Task: estimate the rSCAN result for tetragonal CrMn2ScN (#123).
Answer: density of states within about 0.2 eV of the Fermi level 0.597 states/eV per atom, spin polarisation near the Fermi level -41.89 % and largest spin moment on one atom 2.290 μB

Q: What does vdW-DF-cx give for cubic RuMnCoSi (#216)?
A: The density of states within about 0.2 eV of the Fermi level is 0.543 states/eV per atom, the mean Fermi velocity is 1.752 10⁵ m/s, the spin polarisation near the Fermi level is 98.24 % and the largest spin moment on one atom is 2.877 μB.

Task: estimate the PBEsol result for tetragonal SmYAu2Bi4 (#99).
Answer: density of states within about 0.2 eV of the Fermi level 1.320 states/eV per atom, spin polarisation near the Fermi level 59.89 % and largest spin moment on one atom 5.429 μB

Q: What does SCAN give for Ge2Al2Te5 (P-3m1) (at 4 GPa) (remark: doubtful)?
A: The density of states within about 0.2 eV of the Fermi level is 0.138 states/eV per atom.

Q: What does PBE give for monoclinic Pt2Pd2GeSi3 (#6) (+4.5% shear strain between [100] and [010])?
A: The density of states within about 0.2 eV of the Fermi level is 0.261 states/eV per atom.

Task: estimate the PBE result for trigonal BeGeBi2 (#156).
Answer: density of states within about 0.2 eV of the Fermi level 0.175 states/eV per atom and mean Fermi velocity 5.183 10⁵ m/s

Task: estimate the LDA result for trigonal CV2 (#164).
Answer: density of states within about 0.2 eV of the Fermi level 0.563 states/eV per atom and mean Fermi velocity 2.205 10⁵ m/s

Task: estimate the r2SCAN result for orthorhombic VWGe2Si2 (#38).
Answer: density of states within about 0.2 eV of the Fermi level 0.325 states/eV per atom

Task: estimate the r2SCAN result for TaNbMo2 (Cmm2).
Answer: density of states within about 0.2 eV of the Fermi level 0.631 states/eV per atom and mean Fermi velocity 6.205 10⁵ m/s

Q: What does rev-vdW-DF2 give for trigonal iridium ditelluride (+0.75% biaxial strain in the (11-20) plane)?
A: The density of states within about 0.2 eV of the Fermi level is 0.668 states/eV per atom, the mean Fermi velocity is 4.909 10⁵ m/s, the energy relative to the unstrained cell is 0.720 meV/atom and the mean in-plane stress, positive in tension is 0.596 GPa.

Q: What does revPBE give for orthorhombic TaNb2 (#69) (-1.6% biaxial strain in the (001) plane)?
A: The density of states within about 0.2 eV of the Fermi level is 1.452 states/eV per atom and the mean Fermi velocity is 4.614 10⁵ m/s.

Task: estimate the r2SCAN result for trigonal TaNbWC3 (#156).
Answer: density of states within about 0.2 eV of the Fermi level 0.398 states/eV per atom

Task: estimate the PBEsol result for tetragonal Re2Zn (#139) (on the lattice of Re2Al).
Answer: density of states within about 0.2 eV of the Fermi level 0.498 states/eV per atom and mean Fermi velocity 4.640 10⁵ m/s

Task: estimate the LDA result for monoclinic PtAgCu4 (#8).
Answer: density of states within about 0.2 eV of the Fermi level 0.323 states/eV per atom

Task: estimate the LDA result for monoclinic CoPdGe2 (#4).
Answer: density of states within about 0.2 eV of the Fermi level 0.519 states/eV per atom

Task: estimate the revPBE result for monoclinic HfTaNb2N4 (#10) (at 2.5 GPa).
Answer: density of states within about 0.2 eV of the Fermi level 0.372 states/eV per atom

Task: estimate the PBEsol result for KTiS2 (R-3m).
Answer: density of states within about 0.2 eV of the Fermi level 0.676 states/eV per atom, mean Fermi velocity 2.908 10⁵ m/s and largest spin moment on one atom 0.000 μB

Task: estimate the PBEsol result for tetragonal Hg2Cd2O3Se (#123) (on the lattice of Hg2Cd2O3S).
Answer: density of states within about 0.2 eV of the Fermi level 0.127 states/eV per atom

Q: What does r2SCAN+rVV10 give for orthorhombic CuSn2ZnO4 (#44) (at 3 GPa)?
A: The density of states within about 0.2 eV of the Fermi level is 0.095 states/eV per atom, the spin polarisation near the Fermi level is -56.35 % and the largest spin moment on one atom is 0.598 μB.

Task: estimate the PBEsol result for rock-salt gallium phosphide (#225).
Answer: density of states within about 0.2 eV of the Fermi level 0.530 states/eV per atom, mean Fermi velocity 8.493 10⁵ m/s and energy relative to the wurtzite structure 333.6 meV/atom

Q: What does PBE give for tetragonal NbTaC2 (#123)?
A: The density of states within about 0.2 eV of the Fermi level is 0.345 states/eV per atom, the mean Fermi velocity is 8.487 10⁵ m/s, the shear modulus (Hill average) is 229.5 GPa, the Young's modulus (Hill average) is 553.4 GPa, the elastic constant C11 is 601.7 GPa and the elastic constant C12 is 226.6 GPa.

Q: What does LDA give for monoclinic Ru3NiSi4 (#6) (-3.6% biaxial strain in the (100) plane, other dimensions held)?
A: The density of states within about 0.2 eV of the Fermi level is 0.359 states/eV per atom.

Task: estimate the PBE result for NiAs-type BiRh (#194).
Answer: density of states within about 0.2 eV of the Fermi level 0.659 states/eV per atom, mean Fermi velocity 5.978 10⁵ m/s, Drude plasma energy (mean over directions) 6.065 eV, Drude plasma energy (in the basal plane) 6.373 eV, Drude plasma energy (along c) 5.396 eV and resistivity times mean free path, ρλ (mean over directions) 9.193 10⁻¹⁶ Ω m²

Task: estimate the rSCAN result for Si3CGe2 (Imm2) (+4.5% biaxial strain in the (001) plane).
Answer: density of states within about 0.2 eV of the Fermi level 0.067 states/eV per atom